Calculated properties

| compound | system | theory | remark | result |
|---|---|---|---|---|
| a-InGaZnO₄ at a low density of 5.53 g/cm³ | O atom (bonded to 3 Ga; 2.81 Å from the defect) at an O vacancy holding one H (charge +1; as H on metal; the missing O was bonded to 1 In, 1 Ga and 2 Zn; nearest metals Ga at 1.9 Å, Zn at 2.0 Å, In at 2.3 Å, Zn at 2.6 Å and Ga at 3.5 Å) | r²SCAN | such values missed their lab check; a learned potential made the glass | nuclear quadrupole coupling constant C_Q of ¹⁷O 4.77 MHz; quadrupolar asymmetry parameter ηQ 0.15 |
| OH-terminated amorphous SiO₂ (4.1 OH nm⁻²) | reaction [CHO2]* + Mo(CO)6 → [CHO2]Mo(CO)5* + CO at a full inhibitor layer of HCOOH (bound by HCOOH + OH* → CHO2* + H2O; 4.1 per nm²), less one molecule per cell,, 1.45 nm² periodic slab, gas held at 10 Pa | transition-state theory on r²SCAN+rVV10 | not checked against measurements; from a constrained structure, not a true saddle; one patch of a glass that a learned potential made; the slab has a lower form; with estimated vibrations | lg(r_net / s⁻¹) per site, competing pathways excluded, T = 150 °C -8.3; lg(r_net / s⁻¹) per site, competing pathways excluded, T = 250 °C -6.7; lg(r_net / s⁻¹) per site, competing pathways excluded, T = 350 °C -5.5 |